{"compound": "beta-yttrium disilicate", "space_group": "C2/m, no. 12", "system": "Cr_Si defect, Cr doping level: 25%", "method": "r2SCAN+rVV10", "net μ_spin per cell [μ_B]": 2, "maximum spin magnetic moment on a single atom [μ_B]": 1.466}
{"compound": "BaZnIn", "space_group": "C2/m", "system": "neutral In interstitial, 24-atom cell", "method": "DFT (PBEsol)", "near-Fermi-level density of states (DOS, window half-width ≈ 0.4 eV) [states/eV per atom]": 0.530}
{"compound": "BaAu2Sn2", "space_group": "P4/nmm", "method": "DFT (LDA)", "remark": "doubtful: it includes the strain energy of another functional's geometry", "enthalpy of formation [eV/atom]": -0.6}
{"compound": "In4PSb3", "space_group": "R3m, no. 160", "system": "(11-20) slab, 4.5 Å thick", "method": "DFT (r2SCAN)", "surface energy [J m-2]": 0.4}
{"compound": "Cd2S2SeSn", "space_group": "P3m1, no. 156", "system": "(11-20) slab, 4.0 Å thick", "method": "HISS", "calculated lowest direct band-gap energy E_dir [eV]": 3.206}
{"compound": "Ag2CaN2Rh2Sr3", "space_group": "Fmmm, no. 69", "method": "DFT (r2SCAN)", "calculated energy gap [eV]": 0.0}
{"compound": "Co4Hf5Pd", "space_group": "P4/mmm, no. 123", "method": "DFT (PBEsol)", "compression modulus [GPa]": 163}
{"compound": "Pt5Pd7", "space_group": "Cm", "system": "neutral Pt vacancy (site 2 of 5), 36-atom cell", "method": "HSEsol", "near-Fermi-level density of states (DOS, window half-width ≈ 0.4 eV) [states/eV per atom]": 1.167}
{"compound": "Hf2NZn", "space_group": "R-3m, no. 166", "system": "(11-20) slab, 8.0 Å thick", "method": "r2SCAN+SOC", "near-Fermi-level density of states (DOS, window half-width ≈ 0.2 eV) [states/eV per atom]": 0.505}
{"compound": "Ag3S8Ti3", "space_group": "R-3m, no. 166", "system": "neutral Ti_Ag defect (4-fold site), relative to the pure elements, supercell of 28 atoms", "method": "hybrid DFT (HSE06)", "remark": "doubtful: it includes the strain energy of another functional's geometry", "formation enthalpy [eV]": -2.7}
{"compound": "MoW3Cr2Pd2N2", "space_group": "Fmmm", "method": "DFT (PBEsol)", "calculated energy gap [eV]": 0.0}
{"compound": "Mn5Te4", "space_group": "I4/m, no. 87", "method": "DFT (PBEsol)", "near-Fermi-level density of states (DOS, window half-width ≈ 0.4 eV) [states/eV per atom]": 0.874, "degree of spin polarisation around E_F [%]": 32.47, "maximum spin magnetic moment on a single atom [μ_B]": 2.088}
{"compound": "Fe3Co", "space_group": "P4/nmm", "method": "DFT (r2SCAN)", "near-Fermi-level density of states (DOS, window half-width ≈ 0.2 eV) [states/eV per atom]": 0.376, "degree of spin polarisation around E_F [%]": -31.56, "maximum spin magnetic moment on a single atom [μ_B]": 2.932}
{"compound": "Hf2N6ScZr3", "space_group": "C2/m, no. 12", "system": "(010) slab, 9.6 Å thick", "method": "HISS", "near-Fermi-level density of states (DOS, window half-width ≈ 0.2 eV) [states/eV per atom]": 0.345}
{"compound": "inverse Heusler CoMn2Sb", "system": "(110) slab, 6.3 Å thick", "method": "DFT (r2SCAN)", "remark": "doubtful: it includes the strain energy of another functional's geometry", "surface energy [J m-2]": 0.6}
{"compound": "Al2As2Ga2PSb", "space_group": "P1, no. 1", "method": "GFN1-xTB (tight binding)", "compression modulus [GPa]": 64}
{"compound": "Mo3Ti", "space_group": "Fm-3m, no. 225", "system": "(110) slab, 6.6 Å thick", "method": "DFT (PBEsol)", "surface energy [J m-2]": 2.9}
{"compound": "PtNi2CuAl4", "space_group": "Pmmm", "system": "neutral Cu-on-Ni antisite (site 2 of 2), 32-atom cell, from the pure elements", "method": "r2SCAN+rVV10", "formation enthalpy [eV]": 0.9}
{"compound": "In16MgSe15", "space_group": "P3m1, no. 156", "method": "DFT (LDA)", "calculated largest energy gap near the Fermi level [eV]": 0.356, "calculated highest occupied to lowest unoccupied eigenvalue gap [eV]": 0.000}
{"compound": "HfZrCoNi", "space_group": "Amm2", "method": "DFT (r2SCAN)", "lattice parameter a [Å]": 4.059, "length of lattice vector b [Å]": 3.216, "unit cell dimension c [Å]": 9.805, "density [g cm⁻³]": 10.05, "mean NN distance [Å]": 2.635, "minimum interatomic distance [Å]": 2.626}
{"compound": "Nb7Ru", "space_group": "I4/mmm, no. 139", "system": "(100) slab, 11.4 Å thick", "method": "DFT (r2SCAN)", "mean NN distance [Å]": 2.743, "film thickness t from the outermost nuclear positions [Å]": 9.184, "minimum interatomic distance [Å]": 2.605}
{"compound": "KPbBr3", "space_group": "Cmcm", "method": "DFT (PBEsol)", "hole effective mass m_h* harmonically averaged over directions [m0]": 0.707, "G_VRH [GPa]": 6.52, "Hill-averaged Young's modulus [GPa]": 17.55, "Poisson's ratio (Hill)": 0.346, "longitudinal sound speed in the polycrystalline material [km s⁻¹]": 2.411, "isotropic aggregate V_S [km s⁻¹]": 1.171}
{"compound": "ZnTiO3", "space_group": "Cmc21", "system": "(010) surface, 13.7 Å film", "method": "HISS", "calculated lowest direct band-gap energy E_dir [eV]": 4.758, "experimental value": "bulk ZnTiO3 (R-3): band gap = 3.1 eV"}
{"compound": "ZnCN2", "space_group": "I-42d", "system": "(110) surface, 6.2 Å film", "method": "DFT (r2SCAN)", "remark": "doubtful: the cells may differ in a second way, such as a distortion that only some of them made, so their differences needn't come from the stated change", "EA [eV]": 2.5}